Simulation summary

Compound, Symmetry, Method, Remark, Result
Cl6HoK2Na, "P21/c, #14", r²SCAN+rVV10, 4f levels left out, computed least direct gap 6.12 eV
K2SrCd2Se4, C2/m, r²SCAN+rVV10, -, electron density of states mass 0.24 m_e; effective density of conduction states at 300 K 3e+18 per cm³; distance to the next conduction band 1.05 eV; hole mass 0.99 m_e; hole density of states mass 3.3 m_e; effective density of valence states at 300 K 1.5e+20 per cm³
Ba2Rh4SbSn3, "P-4m2, #115", r²SCAN, -, states at the Fermi level 0.62 per eV per atom
Ag4Sb, "I4/m, #87", r²SCAN, -, bulk modulus 88 GPa
Ba2CaO6Se, "Fm-3m, #225", r²SCAN, -, shear modulus 75.1 GPa; Young's modulus 187 GPa; Poisson ratio 0.25; density 5.89 g/cm³; hydrostatic bulk modulus 123 GPa; universal anisotropy index 0.00
Mg2N4NbZr, "P2/m, #10", r²SCAN, -, quadrupole coupling size (Nb) 20.3 MHz; highest NQR line (Nb) 3.30 MHz
O3RaTe, "P21/m, #11", r²SCAN, -, "electrons per atom (filled shells, Te 5s) 1.2; band centre from the valence band top (filled shells, Te 5s) -7.99 eV; electrons per atom (filled shells, Te 5p) 2.0; band centre from the valence band top (filled shells, Te 5p) -3.86 eV; electrons per atom (filled shells, O 2p) 5.1; band centre from the valence band top (filled shells, O 2p) -2.00 eV"
Br4FeMg, "C2/m, #12", r²SCAN+U+rVV10, -, energy above hull 1 meV/atom; density 4.25 g/cm³
AgBr3CsH, "C2/m, #12", r²SCAN+rVV10, -, volume 31.2 Å³ per atom
AuSc2Y, "Cmcm, #63", r²SCAN, -, plasma frequency 2.27 eV; rms Fermi velocity 2.40 ×10⁵ m/s; resistivity times mean free path 25.9 ×10⁻¹⁶ Ω m²; lowest plasma frequency 1.00 eV; highest plasma frequency 3.38 eV; resistivity times mean free path along best axis 12.7 ×10⁻¹⁶ Ω m²
Ca2GePt, "Amm2, #38", r²SCAN, -, states at the Fermi level per eV per atom of its element (Ca 3d) 0.36; states at the Fermi level per eV per atom of its element (Pt 5d) 0.31; states at the Fermi level per eV per atom of its element (Ge 4s) 0.008; states at the Fermi level per eV per atom of its element (Ge 4p) 0.74
Co4VZr, "F-43m, #216", r²SCAN, -, interband ε2 (0.5 eV) 89; interband ε2 (0.75 eV) 75; interband ε2 (1 eV) 60; interband ε2 (1.25 eV) 52; interband ε2 (1.5 eV) 33; interband ε2 (2 eV) 24